Simulation summary

According to RPBE//rev-vdW-DF2, *Mo(OH)Cl4 → *MoOCl4 + *H over Mo(321) (remark: this method puts whole depositions too far uphill) has a reaction energy relative to isolated adsorbed species, without coadsorbate interactions of -0.99 eV.
At the RPBE//rev-vdW-DF2 level, the reaction BC* → B* + C* on Si-terminated tetragonal MoSi2(112) (remark: not checked against measurements; the surface itself rearranges; an adsorbed atom has sunk below the surface) shows a reaction energy relative to isolated adsorbed species, without coadsorbate interactions of 0.88 eV.